First-principles data

Compound; Symmetry; Case; Method; Result; observed
tetragonal Cu3 Nb1 V2; P4/mmm; on the lattice of V2NbIr3; HSEsol; mean density of states in a window of roughly ±0.2 eV centred on EF 0.784 states/eV per atom; -
orthorhombic Pt7 Rh2; Fmmm; -; PBEsol; incompressibility 290 GPa; -
monoclinic C2H8MgN2O4S2; P21/c; at 8 GPa; HSE06+D3; theoretical minimum direct energy gap 4.997 eV; -
triclinic Al1 In2 Se3; P1; +1.2% uniaxial strain along [010]; MVS; theoretical minimum direct energy gap 2.124 eV; -
tetragonal Cd3 Se1 Sn2 Te4; I4mm; -; r2SCAN; E_f -0.38 eV/atom; -
tetragonal La1 Mg2 Si2; P4/mmm; -; WC; mean density of states in a window of roughly ±0.2 eV centred on EF 0.344 states/eV per atom; -
rhombohedral Ni3 S4; R-3m; -; r2SCAN+rVV10; "D_calc 4.824 g/cm3; average nearest-neighbor distance 2.193 Å; a-axis length 3.353 Å; lattice parameter c 32.27 Å; average distance from the S site to its 3 nearest neighbors 2.200 Å"; Ni3 S4 (cubic, Fd-3m): density = 4.77 g/cm³ (298 K)
tetragonal In2 Pb1 Te4; I422; -; PET-OMat-S (machine-learned potential); average volume per atom 35.7 Å^3/atom; -
KLaTi2O6; Amm2; -; HSE06; theoretical Eg 3.29 eV; -
orthorhombic Ba3 O4 Pb1; Cmmm; -; LDA; incompressibility 91 GPa; -
PtTaF6; Fm-3m; -; MACE-MPA-0 (machine-learned potential); "c11 16.48 GPa; c12 58.54 GPa; c44 -0.84 GPa"; -
rock-salt InP; Fm-3m; at 1 GPa; HSE06; "mean density of states in a window of roughly ±0.2 eV centred on EF 0.411 states/eV per atom; Fermi velocity averaged over the Fermi surface 8.273 10⁵ m/s"; -
FeV2S6; C2/m; +1% uniaxial strain along [010]; r2SCAN+D3(BJ); average volume per atom 16.9 Å^3/atom; -
trigonal Nb1 Pt2 S1 Se5; P3m1; -; LDA; mean density of states in a window of roughly ±0.2 eV centred on EF 0.404 states/eV per atom; -
cubic Ga1 Li2 Rh1; F-43m; +2.4% biaxial strain in the (001) plane, other dimensions held; HSE12s; theoretical Eg 0.00 eV; -
orthorhombic Au2 Cd1 Ge1 Te4; Amm2; -; BEEF-vdW; mean density of states in a window of roughly ±0.2 eV centred on EF 0.515 states/eV per atom; -